According to r2SCAN meta-GGA, cubic Ti₂C has a length of lattice vector a of 8.628 Å, a mass per unit volume of 4.457 g cm⁻³, a mean nearest-neighbor separation of 2.105 Å, a d_min(C–first shell) of 2.105 Å and a longest C–X distance (X = first-shell neighbor) of 2.105 Å. Experiment gives it a = 8.6 Å (ordered carbon vacancies, 33 at.% C).
At the PBE+D3(BJ) level, orthorhombic ordered W₀.₇₅Mo₀.₂₅S₂ (Imm2, #44) shows a longest W–X distance (X = first-shell neighbor) of 2.407 Å.
According to DFT-LDA, tetragonal Ba₃ZrHf₂O₉ (P4/mmm, #123) has a calculated minimum direct energy gap of 3.451 eV.
According to DFT-LDA, a sheet of MgCdCl4 has a calculated band gap of 3.90 eV.
At the HSEsol level, a 2D form of HfS₂ (uniaxial ε = +2% along the shortest lattice translation) shows an E_vac − E_VBM of 7.03 eV.
According to GW (G0W0@PBE), CaMgTe2 (P3m1) has a calculated minimum direct energy gap of 3.596 eV.
According to DFT (PBEsol), Zr3GeO8 (P-4m2) has a direction-averaged hole mass mh (harmonic mean) of 1.277 m_0.
At the PET-MAD-S 1.6+D3(BJ) (machine-learned potential) level, monoclinic WSSe (Cm, #8) (biaxially strained by +1.6% in the (100) plane) shows a volume of 19.9 Å³ per atom.